Calculated properties

When a disordered solid solution of Sr₂V₀.₆₂₅Ti₀.₃₇₅O₄ [I4/mmm] is calculated with HSE06 hybrid DFT, the theoretical bandgap is 2.5 eV. We ran r2SCAN+rVV10 on orthorhombic Ba₄P₂O (110) [Cmce] (Ba-terminated, with Ba and P beneath) and found that its surface relaxation Δz of the outer Ba atoms (relative to the slab center, outward positive) is -0.17 Å. We ran r2SCAN+rVV10 on monoclinic BiS₂ (100) [P2₁] (Bi-terminated, with S beneath) and found that its theoretical surface gap is 1.15 eV. When a complex of interstitial Li and a Si-site vacancy in alpha-quartz SiO₂ is calculated with PBE0 (remark: the host may rearrange around v_Si–Li_i(-1)), the (1-/2-) level relative to the valence band maximum is 4.57 eV. We ran r2SCAN meta-GGA on orthorhombic BaZn(CN₂)₂ (010) [Pbca] (N-terminated, with Ba beneath) and found that its occupied surface-state energy referenced to the valence band top is 0.31 eV, its unoccupied surface-state depth (E_c − E_ss) is 0.65 eV and its half the trace of the surface stress tensor (tensile positive) is -0.8 N/m. We ran r2SCAN+rVV10 with HSE06 band edges on F on Te's site in Zn3BeTe4 [I-42m] and found that its number of unpaired electrons in the +1 charge state is 0.00, its number of unpaired electrons in the -1 charge state is 0.00, its number of unpaired electrons in the -2 charge state is 1 and its number of unpaired electrons in the -3 charge state is 0.00. When a dilute Mn solute in D024 TiPd3 [P63/mmc] is calculated with r2SCAN meta-GGA (remark: it replaces Ti; with a chemical potential of -2.16 eV for the replaced atom), the enthalpy of solution from the pure element is -1.69 eV. When a disordered solid solution of SrY₀.₇₅In₁.₂₅O₄ [Pnma] is calculated with r2SCAN meta-GGA, the mean atomic volume is 14 Å³/atom.